Calculated properties

- rearranged form of bare monoclinic HfO2(001), then modified (added HCl: 5.7 per nm²), recoil ejection of HfCl2 from the surface, Hf at z_top − 2.20 Å (z_top = highest atom), HfCl2 kicked as one unit along the outward normal with its shared ligands, bonded to the surface via 5 Hf-O and 1 Cl-Hf, A = 1.06 nm², T = 0 K, 10.75 eV recoil, single trajectory, fragment = kicked atoms + ligands that went with them − any that came off: r2SCAN molecular dynamics (remark: may be off, as the trajectory didn't conserve energy well) normal kinetic energy of the departing fragment at 19.3 fs 8.81 eV, normal kinetic energy of the departing fragment at 38.8 fs 6.72 eV, normal kinetic energy of the departing fragment at 62.8 fs 4.77 eV, normal kinetic energy of the departing fragment at 92.03 fs 2.90 eV, normal kinetic energy of the departing fragment at 130.54 fs 1.41 eV, normal kinetic energy of the departing fragment at 196.28 fs 0.35 eV